According to HSE06 hybrid DFT, a film, in (010) orientation, of Ti₅TaCo₆ (slab thickness ca. 12 Å, Miller indices {110} in the underlying cubic lattice, Pt substitution at the outermost Co positions) has a calculated band gap of 0.00 eV. At the DFT-LDA level, post-perovskite calcium stannate shows a calculated band gap of 2.66 eV. Measurements on CaSnO3 (orthorhombic perovskite, Pnma) find a band gap of 4.4 eV. According to HSE06 hybrid DFT, SrCo₄Ge₆ (space group I4̄2m) has a calculated band gap of 0.00 eV. According to BEEF-vdW, the (110) face of LaNb₂O₆ (space group C2/m) (slab thickness = 11.0 Å) has a calculated band gap of 0.00 eV.